| compound | symmetry | functional | clamped-ion permittivity ε∞ computed with the r2SCAN functional |
|---|---|---|---|
| rhombohedral cadmium metatitanate | - | r²SCAN | 5.19 |
| PbC₄O₄ (lead(II) squarate) | P4/mmm, no. 123 | r²SCAN | 4.23 |
| AsTeI | P3m1, no. 156 | r²SCAN | 15.50 |
| LiCu₃Te₂ | R-3m, no. 166 | r²SCAN | 11.65 |
| CsHgCl3 | P4/mbm | r²SCAN | 3.98 |
| HfNI (hafnium nitride iodide) | Pmmn, no. 59 | r²SCAN | 5.89 |
| ordered Hg₀.₅Cd₀.₅S₂C₂N₂ | I-4, no. 82 | r²SCAN | 3.43 |
| Ba2HfZrO6 | Fm-3m | r²SCAN | 4.41 |
| AgCuHgI2Br2 | C2 | r²SCAN | 5.78 |
| Ga₂UO₆ | P-31m, no. 162 | r²SCAN | 5.43 |
| Ba₂BiScO₆ | Fm-3m, no. 225 | r²SCAN | 4.62 |
| KRhO₂ | R-3m, no. 166 | r²SCAN | 5.87 |